Calculated properties

Task: estimate the r2SCAN+rVV10 on r2SCAN geometries result for one impact of a neutral 75 eV Ar atom on bare (111) face of Cu (normal incidence, aimed 0.1 Å from the topmost Cu atom, impact parameters 0.10 Å to top-layer Cu and 1.36 Å to Cu lying 2.1 Å below the top, slab temperature 0 K) (remark: not checked against measurements; the pseudopotentials make the closest collision's repulsion too high; one trajectory, not a mean).
Answer: E(relaxed slab) + E(departed species at rest) − E(initial slab) − E(free projectile) 1.93 eV

Q: What does PBEsol on r2SCAN geometries give for one impact of a neutral 50 eV Ar atom on fluorinated monoclinic HfO2(-111), with 18.3 F per nm² (incident along the normal, on a line that passes 1.88 Å from F 1.8 Å above the top and 1.18 Å from F 1.2 Å above the top, slab at 0 K) (remark: not checked against measurements; one trajectory, not a mean)?
A: The E(relaxed slab) + E(departed species at rest) − E(initial slab) − E(free projectile) is 6.74 eV.